Calculated properties

PBE+D3 predicts that an atomically thin sheet of gallium monosulfide (bilayer, 0° twist, S atop S) has a calculated direct gap Eg,dir of 2.445 eV.